We ran r²SCAN+rVV10 on a (11-20) slab of KCuSe in P63/mmc, No. 194 and found that its surface energy γ is 0.52 J m⁻².
When NiSi3P4 in I-42m, No. 121 is calculated with time-dependent r²SCAN, the energy of the dominant peak in the electron energy-loss spectrum from time-dependent DFT is 19.3 eV.